{"compound": "C penetration into stepped Ir(211)", "system": "1.4 C nm⁻², initial state: lowest-energy site ≤ 2.15 Å deep, final state: lowest-energy site 2.15–4.3 Å deep", "method": "rev-vdW-DF2 + harmonic transition-state theory", "log10 of the rate constant in s⁻¹ (200 °C)": -14.7, "log10 of the rate constant in s⁻¹ (300 °C)": -9.9, "log10 of the rate constant in s⁻¹ (400 °C)": -6.6}